{"formula": "deposition of Mo(s) from MoF6(g) and 3/2 CH3OH(g), releasing 3/2 CO(g) and 6 HF(g)", "xc": "ωB97M-V with measured sublimation enthalpies", "remark": "this method missed its lab check", "reaction enthalpy at 298 K [eV]": 0.94}
{"formula": "reaction Rh(acac)3(g) + 24 N2O(g) → Rh(s) + 15 CO2(g) + 21/2 H2(g) + 24 N2(g)", "case": "acac: acetylacetonate", "xc": "ωB97M(2) with measured sublimation enthalpies", "remark": "the same calculation in ωB97M-V missed its lab check", "reaction enthalpy at 298 K [eV]": -70.09}
{"formula": "reaction 1/2 [RuCl2(CO)3]2(g) + H2(g) → Ru(s) + 3 CO(g) + 2 HCl(g)", "xc": "ωB97M(2) with measured sublimation enthalpies", "remark": "the same calculation in ωB97M-V missed its lab check", "reaction enthalpy at 298 K [eV]": 2.51}
{"formula": "reaction Mo(C6H6)2(gas) + 2 SiH4(gas) ⟶ MoSi2(solid) + 2 C6H6(gas) + 4 H2(gas)", "xc": "ωB97M-V with measured sublimation enthalpies and rev-vdW-DF2's formation energy of the solid", "remark": "this method missed its lab check", "reaction enthalpy at 298 K [eV]": -3.88}
{"formula": "reaction Ir(MeCp)(chd)(g) + 63/2 O3(g) → Ir(s) + 12 CO2(g) + 63/2 O2(g) + 15/2 H2O(g)", "case": "chd: 1,3-cyclohexadiene", "xc": "ωB97M-V with measured sublimation enthalpies", "remark": "this method missed its lab check", "reaction enthalpy at 298 K [eV]": -128.15}
{"formula": "reaction Ni(CH2CHCH2)Cp(g) + 6 SiH2Cl2(g) → NiSi2(s) + CpH(g) + 4 SiHCl3(g) + CH3CHCH2(g) + 3 H2(g)", "xc": "CCSD(T) with measured sublimation enthalpies and rev-vdW-DF2's formation energy of the solid", "reaction enthalpy at 298 K [eV]": -2.25}